Calculated properties

- Rh (elemental rhodium) in Fm3̄m, cubic: BLYP mean density of states in a window of roughly ±0.2 eV centred on EF 1.524 states/eV per atom, average vF 5.406 10⁵ m/s